DFT results

Q: What does r²SCAN give for Ba2Sr3Pd [Immm]?
A: The formation energy from the elements is -0.22 eV atom⁻¹.